{"formula": "F/Si(100) at a coverage of 13.5 atoms/nm² (starting from the clean p(2×2) buckled-dimer surface)", "case": "one impact of a neutral 25 eV Kr atom, incident along the normal, on a line that passes 0.72 Å from F 1.0 Å above the top and 1.81 Å from Si 0.2 Å below the top, slab at 0 K, at the moment of the greatest force on the projectile", "xc": "r²SCAN+rVV10 on r²SCAN geometries", "remark": "not checked against measurements; one trajectory, not a mean", "potential energy relative to the slab at rest and the projectile at infinity [eV]": 6.41}
{"formula": "restructured model of amorphous Si3N4 containing NH2 and NH", "case": "one impact of a neutral 25 eV Ne atom, incident along the normal, aimed at a point 0.1 Å from the highest Si atom, on a line that passes 0.60 Å from H 0.7 Å above the top and 0.66 Å from N at the top, slab at 0 K, at the moment of the greatest force on the projectile", "xc": "RPBE on r²SCAN geometries", "remark": "not checked against measurements; one trajectory, not a mean; a learned potential made the glass", "potential energy relative to the slab at rest and the projectile at infinity [eV]": 8.84}
{"formula": "fluorinated m-HfO2(-111) slab with F coverage of 18.3 nm⁻²", "case": "one impact of a neutral 25 eV Ne atom, incident along the normal, aimed at a point 0.1 Å from the highest Hf atom, on a line that passes 0.54 Å from F 1.8 Å above the top and 0.10 Å from Hf at the top, slab at 0 K, at the moment of the greatest force on the projectile", "xc": "DFT (r2SCAN)", "remark": "not checked against measurements; one trajectory, not a mean", "potential energy relative to the slab at rest and the projectile at infinity [eV]": 10.62}
{"formula": "amorphous SiO2 with 1.4 free OH per nm²", "case": "one impact of a neutral 5 eV F atom, incident along the normal, aimed at a point 0.1 Å from the highest Si atom, on a line that passes 1.28 Å from O at the top and 1.96 Å from H 0.1 Å above the top, slab at 0 K, at the moment of the greatest force on the projectile", "xc": "RPBE on r²SCAN geometries", "remark": "not checked against measurements; one trajectory, not a mean; a learned potential made the glass", "potential energy relative to the slab at rest and the projectile at infinity [eV]": 2.35}